cubic Hf3InN4 (Pm-3m, No. 221) / PBE / mean atomic volume: 12.2 Å³ per atom
Se2Ta, 2D sheet, -0.75% uniaxial strain along a shortest lattice vector / r2SCAN / lowest zone-centre optic mode frequency (negative when imaginary): 135.7 cm^-1
Ta3W2C5 (I4/mmm), at 6 GPa / PBE / electronic DOS in a window of about ±0.2 eV centered on the Fermi energy: 0.340 states/eV per atom
trigonal As3Ga5InP3 (P3m1, No. 156), at 4.5 GPa / PBE / mean atomic volume: 21.8 Å³ per atom
Ba2CuO2Cl (R-3m), +2% biaxial strain in the (0001) plane / PBEsol / strain energy per atom: 4.607 meV per atom / mean in-plane stress σ∥ (positive = tensile): 1.602 GPa
CuAgAl (Pmmm) / PBEsol (remark: without LO-TO splitting) / highest optical phonon frequency at Γ: 323 cm^-1
SnSiGe2 (P3m1), +1% biaxial strain in the (0001) plane / PBE / Fermi-level density of states: 0.059 states/eV per atom / strain energy per atom: 2.085 meV per atom / mean in-plane stress σ∥ (positive = tensile): 1.310 GPa
tetragonal BiO4Ta (I4_1/amd, No. 141), -3% uniaxial strain along [001], other dimensions held / LDA / computed band gap Eg: 2.74 eV [measured: unstrained BiO4Ta (phase not stated): band gap = 2.7 eV]
rhombohedral CGeInNb (R3m, No. 160) / LDA / electronic DOS in a window of about ±0.2 eV centered on the Fermi energy: 0.452 states/eV per atom / mean carrier speed at the Fermi energy: 5.653 10⁵ m/s
monoclinic ordered Ba0.5Ca0.5Sb2 (Pm, No. 6), -2% biaxial strain in the (100) plane / PBEsol / mean atomic volume: 30.2 Å³ per atom
Ca2CdSnF8 (P4mm) / PET-MAD-S 1.6+D3(BJ) (machine-learned potential) / mean atomic volume: 14.2 Å³ per atom
orthorhombic CMoN2Ti2 (Imm2, No. 44) / PET-MAD-S 1.6 (machine-learned potential) / Hill shear modulus: 131.4 GPa / VRH-averaged elastic modulus E: 338.5 GPa